a bilayer of PtSSe (Se-Pt-S from the bottom) on PtSSe (S-Pt-Se from the bottom) sliding from AbC AcB to AbC BaC stacking (stacking order: bottom → top, anions: uppercase) was studied in DFT-LDA (remark: not checked against measurements), where its lattice parameter fixed to that of the isolated monolayer equals 3.596 angstrom, its Δ(V_vac,top − V_vac,bottom) equals -222.3 mV, its switchable out-of-plane polarization P_2D (half the absolute change in dipole per area) equals 0.984 pC/m, its energy barrier to lateral sliding of the layers equals 30.65 meV per unit cell, its activation energy per unit area for layer sliding equals 2.736 meV/Å² and its theoretical shear strength for interlayer slip equals 679 MPa.
Within r2SCAN+rVV10, MoS2 (6 layers) in stacking configuration AbA→BcB→CaC→AbA→CaC→BcB (stacking order: bottom → top, anions: uppercase) is found to have a lattice parameter fixed to that of the isolated monolayer of 3.171 angstrom, a dipole potential step (upper vacuum relative to lower vacuum) of -56.6 mV and an out-of-plane polarization P_2D (positive upward) of -0.501 pC/m.
Within rev-vdW-DF2, an antiparallel bilayer of H-WTe2 on HfS2 sliding from AbC AcA to AbC BaB stacking (sites lettered from the bottom, anions in capitals, strained to a common lattice) (remark: not checked against measurements) is found to have an a of 3.572 angstrom.
Within DFT-LDA, In2S3 bilayer (α-In2Se3 type) with the upper layer fourfold side down on the lower layer fourfold side up, sliding from AcBbA BcCaB to AcBbA CaAbC (+4% equibiaxial strain, bottom-up stacking notation, uppercase anions) (remark: not checked against measurements) is found to have a fixed lattice constant (a = (1 + ε)a_monolayer at the applied strain ε) of 3.977 angstrom, a Δ(V_vac,top − V_vac,bottom) of -139.5 mV, a switchable out-of-plane polarization P_2D (half the absolute change in dipole per area) of 0.618 pC/m, a theoretical shear strength for interlayer slip of 504 MPa, a 2D elastic stiffness c11 (single layer) of 64.5 N/m and a 2D elastic stiffness c12 (single layer) of 23.3 N/m.
an untwisted (0°) bilayer of MgCl2 atop SnS2 under in-plane interlayer translation from AbC AbC to AbC BcA (bottom-up stacking notation, uppercase anions, strained into a commensurate 1×1 cell) was studied in r2SCAN+rVV10 (remark: not checked against measurements), where its a equals 3.640 angstrom, its biaxial lattice strain on SnS2 equals -0.41 %, its biaxial lattice strain on MgCl2 equals 0.76 %, its Δ(V_vac,top − V_vac,bottom) equals -17.2 mV, its switchable out-of-plane polarization P_2D (half the absolute change in dipole per area) equals 0.076 pC/m and its interlayer binding energy (in AbC BcA stacking) equals 12.47 meV/Å².
a bilayer of GaSe-type GaInSe2 (Se-Ga-In-Se from the bottom) on ZrSe2 sliding from AbC AbbA to AbC BccB stacking (bottom-up stacking notation, uppercase anions, strained into a commensurate 1×1 cell) was studied in optB86b-vdW (remark: not checked against measurements), where its a equals 3.826 angstrom, its Δ(V_vac,top − V_vac,bottom) equals -34.2 mV and its switchable out-of-plane polarization P_2D (half the absolute change in dipole per area) equals 0.151 pC/m.
Within rev-vdW-DF2, a parallel bilayer of CdI2-type ZnBr2 on SnS2 sliding from AbC AbC to AbC BcA stacking (bottom-up stacking notation, uppercase anions, strained into a commensurate 1×1 cell) (remark: not checked against measurements) is found to have an a of 3.702 angstrom, a Δ(V_vac,top − V_vac,bottom) of -34.4 mV and a switchable out-of-plane polarization P_2D (half the absolute change in dipole per area) of 0.152 pC/m.
Within rev-vdW-DF2, a bilayer of GaSe-type GaInSe2 (Se-Ga-In-Se from the bottom) on GaSe-type GaInSe2 (Se-In-Ga-Se from the bottom) sliding from AbbA BaaB to AbbA CbbC stacking (sites lettered from the bottom, anions in capitals) (remark: not checked against measurements) is found to have a lattice parameter fixed to that of the isolated monolayer of 3.904 angstrom.
a bilayer of H-MoSTe (Te-Mo-S from the bottom) on MoSe2 sliding from AbA BcB to AbA CaC stacking (bottom-up stacking notation, uppercase anions, strained into a commensurate 1×1 cell) was studied in r2SCAN+rVV10 (remark: not checked against measurements), where its a equals 3.325 angstrom, its biaxial lattice strain on MoSe2 equals 0.69 %, its biaxial strain of the H-MoSTe (Te-Mo-S from the bottom) layer equals -0.73 %, its magnitude of the electrostatic potential step across a lone H-MoSTe layer on this lattice equals 1.536 V, its Δ(V_vac,top − V_vac,bottom) equals 71.9 mV and its switchable out-of-plane polarization P_2D (half the absolute change in dipole per area) equals 0.318 pC/m.
a bilayer of GaSe-type Ga2SSe (S-Ga-Ga-Se from the bottom) on GaS sliding from AbbA BaaB to AbbA CbbC stacking (bottom-up stacking notation, uppercase anions, strained into a commensurate 1×1 cell) was studied in rev-vdW-DF2 (remark: not checked against measurements), where its a equals 3.645 angstrom, its Δ(V_vac,top − V_vac,bottom) equals -1.7 mV and its switchable out-of-plane polarization P_2D (half the absolute change in dipole per area) equals 0.008 pC/m.
PtSSe(S-Pt-Se)/PtSe2 on sliding AbC AbC → AbC BcA, PtSSe on top and its atoms listed from the bottom (bottom-up stacking notation, uppercase anions, strained into a commensurate 1×1 cell) was studied in optB86b-vdW (remark: not checked against measurements), where its a equals 3.666 angstrom, its Δ(V_vac,top − V_vac,bottom) equals 99.5 mV and its switchable out-of-plane polarization P_2D (half the absolute change in dipole per area) equals 0.440 pC/m.
Within r2SCAN+rVV10, a 6-layer stack of BN in Ab Ca Bc Ca Ab Bc stacking (stacking order: bottom → top, anions: uppercase) is found to have a lattice parameter fixed to that of the isolated monolayer of 2.498 angstrom, a dipole potential step (upper vacuum relative to lower vacuum) of 125.2 mV and an out-of-plane polarization P_2D (positive upward) of 1.109 pC/m.